Simulation summary

CH3-Si(111) (every atop Si site bearing one CH3), etch step (*Si)3Si(CH3) + H2O(g) + H2O(g) → (*Si)3Si(OH) + CH4(g) + H2O(g) (H2O replacing CH3, with a second H2O as the proton's relay), simulation cell of 1.15 nm² by r2SCAN+rVV10 (remark: this method missed its lab check on barriers) → intrinsic activation barrier (referenced to the adsorbed reactants) 3.22 eV, transition-state energy relative to the separated reactants 2.71 eV, E(TS) − E(adsorbed products) 4.07 eV
α-cristobalite SiO2(101) with 4.9 F per nm², etch step (*O)SiF3 + H2O(g) → *OH + SiF3(OH)(g) (H2O breaking the last Si-O back bond; once the site has reacted with 2 HF), 1.63 nm² cell by RPBE//r2SCAN+rVV10 (remark: r2SCAN+rVV10 missed its lab check on barriers) → intrinsic activation barrier (referenced to the adsorbed reactants) 1.23 eV, transition-state energy relative to the separated reactants 1.21 eV, E(TS) − E(adsorbed products) 1.38 eV
otherwise clean Si(001)-(2×1) with a Ge top layer, reaction C2H5* → H* + C2H4(g) (β-hydride elimination; the group's β H atom goes to a surface Ge atom that is two bonds from its site) at the two atoms of one dimer (Ge-C2H5 and Ge-H), A = 2.36 nm² per surface cell by HSE06-D3(BJ)//r2SCAN+rVV10 (remark: not checked against measurements; a spin crossing wasn't calculated; a state with two lone dangling bonds may have a lower, spin-polarized form) → activation energy 1.98 eV, reverse activation barrier measured from the adsorbed final state 0.54 eV
amorphous Si3N4 with 4.3 NH2 and 4.3 NH per nm², etch step (*N)3Si(NH2) + HF(g) → (*N)2SiF(NH2) + *NH (HF breaking the Si-N back bond, with a neighbouring group of the surface as the proton's relay), at the Si that starts bonded to N at 1.73, N at 1.73, N at 1.79 and N at 1.79 Å, whose 1.79 Å bond breaks, 1.16 nm² cell by HSE06-D3(BJ)//r2SCAN+rVV10 (remark: r2SCAN+rVV10 missed its lab check on barriers; a higher saddle may lie on the way; its edge-sharing tetrahedra may be unusually reactive; one patch of a glass that a learned potential made; one site of one small amorphous model; the surface is metastable, as it has a lower form) → intrinsic activation barrier (referenced to the adsorbed reactants) 1.53 eV, transition-state energy relative to the separated reactants 0.59 eV, back-reaction barrier 2.57 eV